Calculated properties

r2SCAN run on CdIn₃ (Pm3̄m, no. 221) finished: total magnetic moment per atom = 0.00 μ_B/atom
PBEsol run on Ti₄AlSiC₂ (P6̄m2, no. 187) finished: total magnetic moment per atom = 0.00 μ_B/atom
r2SCAN run on Li₅NpO₆ (P3₁12, no. 151) finished: total magnetic moment per atom = 0.00 μ_B/atom
r2SCAN run on Zr₃ReIn₂ (P4/mmm, no. 123) finished: total magnetic moment per atom = 0.00 μ_B/atom